{"compound": "Al2SbAs", "space_group": "I-42d", "method": "r2SCAN+rVV10", "vibrational free energy (50 K) [meV/atom]": 40, "vibrational free energy (100 K) [meV/atom]": 37, "vibrational free energy (200 K) [meV/atom]": 21, "vibrational free energy (298 K) [meV/atom]": -5, "vibrational free energy (600 K) [meV/atom]": -126, "vibrational free energy (1000 K) [meV/atom]": -344}
{"compound": "KSn2Br5 (potassium tin bromide)", "space_group": "I4/mcm", "method": "r2SCAN+rVV10", "nearest neighbours (Sn–Br) [Å]": 2.77, "nearest neighbours (K–Br) [Å]": 3.49}
{"compound": "BaBe2Si2O7", "space_group": "Pmn21", "system": "at T = 300 K", "method": "r²SCAN", "median free path (heat carriers) [nm]": 21, "median speed (heat carriers) [km/s]": 2.9, "median lifetime (heat carriers) [ps]": 8.2}
{"compound": "rhombohedral perovskite LaGaO3", "system": "mobile electrons", "method": "HSE06 with spin–orbit coupling", "highest power factor over relaxation time (with a coefficient of at least 100 microvolt per K, 300 K) [×10¹⁰ W/(m K² s)]": 2.9, "highest power factor over relaxation time (with a coefficient of at least 100 microvolt per K, 600 K) [×10¹⁰ W/(m K² s)]": 8.3, "highest power factor over relaxation time (with a coefficient of at least 100 microvolt per K, 900 K) [×10¹⁰ W/(m K² s)]": 24}
{"compound": "CuBS2", "space_group": "P21", "method": "r2SCAN with spin–orbit coupling", "remark": "The undoped crystal's own electrons and holes change the coefficient by 10 μV/K or more up to 10¹⁸ per cm³ at 900 K, and the second set's often at heavier doping and lower temperature too. Those values hang on the gap, and on giving electrons and holes the same relaxation time. r2SCAN usually makes a gap too narrow. HSE06 gives these bands a gap of 1.96 eV", "undoped Seebeck coefficient with scattering by density of states (600 K) [μV/K]": -726, "undoped Seebeck coefficient with scattering by density of states (900 K) [μV/K]": -542}
{"compound": "SnSO4", "space_group": "Pnma", "system": "mobile electrons", "method": "r2SCAN with spin–orbit coupling", "Seebeck coefficient at 900 K (doping 1e+18 per cm³) [μV/K]": -710, "Seebeck coefficient at 900 K (doping 1e+19 per cm³) [μV/K]": -512, "Seebeck coefficient at 900 K (doping 1e+20 per cm³) [μV/K]": -316, "Seebeck coefficient at 900 K (doping 1e+21 per cm³) [μV/K]": -139}
{"compound": "Ca5Ta4O15", "space_group": "P-3m1", "system": "electrons", "method": "HSE06 with spin–orbit coupling", "Seebeck coefficient at 600 K (doping 1e+18 per cm³) [μV/K]": -659, "Seebeck coefficient at 600 K (doping 1e+19 per cm³) [μV/K]": -462, "Seebeck coefficient at 600 K (doping 1e+20 per cm³) [μV/K]": -276, "Seebeck coefficient at 600 K (doping 1e+21 per cm³) [μV/K]": -124}
{"compound": "RbPrTe4 (rubidium praseodymium telluride)", "space_group": "P4/nbm", "method": "r2SCAN+rVV10", "nearest neighbours (Te–Te) [Å]": 2.79, "nearest neighbours (Pr–Te) [Å]": 3.30, "nearest neighbours (Rb–Te) [Å]": 3.75}